Calculated properties

La2AgCu in Pmn21, Pt substituting for Ag, 1 in 8
functional: MACE-MPA-0 (machine-learned potential)
substitution energy: -2.1 eV

InGa3P4 (indium gallium phosphide) in #38, N_P defect (next to 4 Ga), site fraction 1/16
functional: DFT-r2SCAN
substitution energy: 1.8 eV

Mo5B2P in #69, Ga_B defect, site fraction 1/8
functional: DFT-HSE06
substitution energy: 2.6 eV

Pt-Pd compound Pt2Pd3 in #139, Au_Pd defect (next to 8 Pd and 4 Pt), site fraction 1/15
functional: DFT-r2SCAN
substitution energy: 0.0 eV

Pt2Ni2GeSi in #99, Pd_Ni defect, site fraction 1/8
functional: OFR2
remark: doubtful: it includes the strain energy of another functional's geometry
substitution energy: 0.2 eV

Cd3HgS4 in P-43m, Al substituting for Hg, 1 in 4
functional: TPSS
remark: doubtful: it includes the strain energy of another functional's geometry
substitution energy: -1.6 eV

Y8Ge5S in #82, Al_Ge defect (site 2 of 2), site fraction 1/10
functional: SevenNet-0 (machine-learned potential)
substitution energy: 1.5 eV

alpha-mercury sulfide, Pb_Hg defect, site fraction 1/12
functional: SevenNet-l3i5 (machine-learned potential)
remark: doubtful: it includes the strain energy of another functional's geometry
substitution energy: -0.4 eV

Sr-Ca-Mg compound SrCa3Mg in #221, Y_Sr defect, site fraction 1/6
functional: DFT-PBEsol
substitution energy: 0.3 eV

CsMg4P2As in #123, Si_As defect, site fraction 1/4
functional: DFT-HSE06
remark: doubtful: it includes the strain energy of another functional's geometry
substitution energy: 2.8 eV

Magnéli phase Ti5O9, Mn_Ti defect (site 1 of 6), site fraction 1/10
functional: r2SCAN+rVV10
remark: doubtful: it includes the strain energy of another functional's geometry
substitution energy: 2.2 eV

Y-V-Sn compound YV6Sn6 in #191, Sb_Sn defect (6-fold site), site fraction 1/18
functional: DFT-PBEsol
substitution energy: -0.2 eV

Ru-Sn compound RuSn2 in #140, Pd_Ru defect, site fraction 1/8
functional: r2SCAN+SOC
remark: doubtful: it includes the strain energy of another functional's geometry
substitution energy: -0.9 eV

Pt-Ni-Al compound PtNiAl3 in #156, Co_Pt defect, site fraction 1/6
functional: DFT-PBEsol
substitution energy: 1.3 eV

WMo3S4Te4 in #187, Se_S defect (next to 3 Mo), site fraction 1/16
functional: DFT-r2SCAN
remark: doubtful: it includes the strain energy of another functional's geometry
substitution energy: 0.2 eV

yavapaiite-type BaHfP2O8, Ge_P defect, site fraction 1/6
functional: DFT-HSE06
substitution energy: 5.4 eV

Mg2Cd2S3Te in #160, I_Te defect, site fraction 1/4
functional: SOGGA
remark: doubtful
substitution energy: 0.3 eV

zinc-blende InP in F-43m, Sc substituting for In, 1 in 16
functional: DFT-HSE06
remark: doubtful: it includes the strain energy of another functional's geometry
substitution energy: -1.5 eV

Ga8As3Sb5 in #38, Te_Sb defect (site 3 of 4), site fraction 1/10
functional: DFT-r2SCAN
remark: doubtful
substitution energy: 0.3 eV

hexagonal diamond silicon in #194, Mn_Si defect, site fraction 1/72
functional: r2SCAN+rVV10
remark: doubtful
substitution energy: 1.9 eV

WMo3Se6Te2 in #187, P_Te defect, site fraction 1/6
functional: r2SCAN+D3(BJ)-ATM
substitution energy: 0.2 eV

wolframite nickel tungstate, Sb_Ni defect, site fraction 1/4
functional: r2SCAN+rVV10
remark: not the ground state; doubtful: it includes the strain energy of another functional's geometry
substitution energy: 2.2 eV

Nb-Pt-Pd compound Nb2PtPd9 in #123, Au_Pd defect (site 3 of 4), site fraction 1/18
functional: DFT-PBEsol
substitution energy: 0.7 eV

tetragonal tungsten(VI) oxide in #130, Ag_W defect, site fraction 1/8
functional: DFT-r2SCAN
substitution energy: 14.6 eV

L10 AuCu, Si_Cu defect, site fraction 1/16
functional: BEEF-vdW
substitution energy: 0.6 eV

TaMo3Ge4Si4 in #6, Al_Si defect (next to 3 Ge, 3 Mo, 2 Si and 2 Ta), site fraction 1/8
functional: DFT-r2SCAN
substitution energy: 0.6 eV

Ir-Pd compound IrPd7 in #225, Co_Ir defect, site fraction 1/4
functional: DFT-PBEsol
remark: doubtful
substitution energy: 0.1 eV

V-Fe compound V3Fe in #223, Cr_Fe defect, site fraction 1/8
functional: DFT-r2SCAN
substitution energy: 0.6 eV

Nb3Mo in Fm-3m, Mn substituting for Mo, 1 in 8
functional: DFT-PBEsol
substitution energy: 0.3 eV

InGa3N4 in Pmm2, C substituting for N (next to 2 Ga and 2 In), 1 in 16
functional: rMS-RPBEl
remark: doubtful: it includes the strain energy of another functional's geometry
substitution energy: 2.7 eV

Sn2Ge2Se3Te in #6, Sb_Te defect (3-fold site), site fraction 1/4
functional: DFT-r2SCAN
remark: doubtful: it includes the strain energy of another functional's geometry
substitution energy: 1.1 eV

Ag-Cu compound Ag5Cu3 in #123, Pb_Ag defect (site 2 of 3), site fraction 1/20
functional: DFT-PBEsol
substitution energy: 0.4 eV